First-principles data

A (201̄) slab of monoclinic RbZr₅S₈ (space group C2/m, No. 12) was studied in r²SCAN, where its surface formation energy equals 0.4 J/m^2.